DFT results

Q: What does DFT (PBEsol) give for Na2LiRhH6 [Fm-3m, cubic]?
A: The arithmetic mean of the Voigt and Reuss shear moduli is 34.11 GPa, the E_VRH is 81.01 GPa, the C11 is 84.12 GPa, the C12 is 22.73 GPa, the C44 is 36.60 GPa and the Poisson's ratio (Voigt–Reuss–Hill average) is 0.187.

Task: estimate the DFT (PBEsol) result for C substituting for Se in chalcopyrite AgAlSe2 [I-42d] (1 in 16).
Answer: substitution energy 4.26 eV

Q: What does hybrid DFT (HSE06) give for Pb6Se5Te [Pmmm, orthorhombic]?
A: The computed widest DOS gap near the Fermi level E_F is 0.654 eV and the computed highest occupied to lowest unoccupied eigenvalue gap is 0.654 eV.

Task: estimate the hybrid DFT (HSE06) result for P-site Co in Mg2PN3 [Cmc21, orthorhombic] (on 1 of 6 sublattice sites).
Answer: computed highest occupied to lowest unoccupied eigenvalue gap 2.289 eV

Q: What does hybrid DFT (HSE06) give for N substituting for C (site 1 of 2) in Nb2TiC3 [C2/m] (1 in 18)?
A: The substitution energy is -1.23 eV.

Q: What does hybrid DFT (HSE06) give for Ta2Co3Ni3Al4 [I4/mmm, tetragonal]?
A: The D(E) averaged from about 0.4 eV below to about 0.4 eV above E_F is 0.462 states/eV per atom and the mixing enthalpy with respect to P4/mmm TaCo3Al2 and P4/mmm TaNi3Al2 is 25.39 meV atom⁻¹.

Task: estimate the PET-OMat-S (machine-learned potential) result for a neutral P vacancy (site 2 of 3) in In5Ga2P3Sb4 [Cm] (42-atom cell, from the pure elements).
Answer: E_f 1.68 eV

Task: estimate the MS-PBEl result for Si-site Sb in iron monosilicide [Pm-3m, cubic] (on 1 of 16 sublattice sites).
Answer: D(E) averaged from about 0.4 eV below to about 0.4 eV above E_F 0.654 states/eV per atom

Task: estimate the DFT (LDA) result for a neutral O vacancy (site 1 of 2) in LiBC2O4F2 [Cmcm] (40-atom cell).
Answer: computed highest occupied to lowest unoccupied eigenvalue gap 1.697 eV

Q: What does DFT (r2SCAN) give for La4Zn3Si5 [P-6m2, hexagonal]?
A: The a is 4.191 angstrom and the c-axis lattice parameter is 17.55 angstrom.

Task: estimate the DFT (r2SCAN) result for a neutral H interstitial in Ba5Pd2Sn [Fmmm, orthorhombic] (supercell size: 32 atoms) (remark: doubtful: the moment doesn't fit the electron count, so bands are partly filled on this k-mesh).
Answer: M_tot per cell 1.681 μB and max. atomic spin moment m_s 0.061 μB

Task: estimate the EAM (force field) result for the (100) surface of AgCuAl [P21/m] (8.2 Å film).
Answer: surface formation energy 1.24 J m⁻²

Task: estimate the DFT (r2SCAN) result for the Y2PTe(11-20) surface [P63/mmc, hexagonal] (10.1 Å thin film).
Answer: surface formation energy 1.15 J m⁻²

Q: What does DFT (PBEsol) give for Zr4CoNi3Si4 [Pm, monoclinic]?
A: The cell volume per atom is 14.6 Å3/atom.

Q: What does DFT (r2SCAN) give for Hg-site In in Ba2Hg [I4/mmm, tetragonal] (on 1 of 9 sublattice sites)?
A: The a is 4.229 angstrom, the c-axis lattice parameter is 15.45 angstrom, the average bond length at the dopant site (8 nearest neighbors) is 3.597 angstrom and the volumetric strain based on volume per atom is 0.585 %.

Q: What does BEEF-vdW give for Bi-site Cd in Zr2BiAs [P63/mmc, hexagonal] (on 1 of 8 sublattice sites)?
A: The D(E) averaged from about 0.4 eV below to about 0.4 eV above E_F is 0.477 states/eV per atom.

Q: What does DFT (r2SCAN) give for Ag substituting for Si in NiSi2 [Fm-3m] (1 in 16)?
A: The substitution energy is 0.72 eV.

Task: estimate the DFT (r2SCAN) result for the Ti2PdZn(100) surface [I4/mmm, tetragonal] (5.8 Å thin film).
Answer: workfunction 3.98 eV

Task: estimate the N12 result for the ordered LaGa0.5Al2.5(010) surface [Amm2, orthorhombic] (16.5 Å thin film) (remark: doubtful: it includes the strain energy of another functional's geometry).
Answer: surface formation energy 1.36 J m⁻²

Task: estimate the optB88-vdW result for BaSr2Mg [P4mm, tetragonal].
Answer: D(E) averaged from about 0.4 eV below to about 0.4 eV above E_F 1.236 states/eV per atom

Task: estimate the DFT (PBEsol) result for Ni-site Mn (site 1 of 5) in TaNi14Ga [P4/mmm, tetragonal] (on 1 of 28 sublattice sites).
Answer: substitution energy -0.55 eV

Task: estimate the hybrid DFT (HSE06) result for the VNiGe(001) surface [Pnma, orthorhombic] (10.5 Å thin film) (remark: doubtful: it includes the strain energy of another functional's geometry).
Answer: surface formation energy 2.20 J m⁻²

Task: estimate the hybrid DFT (HSE06) result for a neutral missing Zr atom in ordered Zr0.5Ti0.5Au3 [C2/m, monoclinic] (supercell size: 32 atoms).
Answer: D(E) averaged from about 0.4 eV below to about 0.4 eV above E_F 0.462 states/eV per atom

Task: estimate the HSE03 result for a thin (111)-oriented layer of EuPd3 (thickness ≈ 7 Å, La substituted for the outermost Eu).
Answer: computed band gap 0.00 eV